Calculated properties

Calculations on the (110) surface of Al2GeS in I-42d (ending in Al2GeS over Al2GeS, from the bulk band edges) with DFT-r2SCAN yield a CBM depth below vacuum of 3.9 eV. With r2SCAN+rVV10 with HSE06 band edges, we obtain for S vacancy in SrBiS2F in P4/nmm (site 2c at 0.25 0.25 0.81) (remark: further charges may be stable; By its imaginary polar vibration the perfect crystal would distort at 0 K, and these numbers are for the undistorted form) an E(+2/+1) - E_VBM of 1.22 eV, an E_CBM - E(+2/+1) of 0.00 eV, an E(+1/0) - E_VBM of 1.22 eV and an E_CBM - E(+1/0) of 0.00 eV. Calculations on the (110) surface of Ba2MnTeO6 in Fm-3m (ending in 2 O over Ba2MnTeO2, from the bulk band edges) with DFT-HSE06 yield a CBM depth below vacuum of 3.4 eV. With r2SCAN+rVV10, we obtain for SrCaCuAl in R3m a computed monolayer energy gap of 0.00 eV.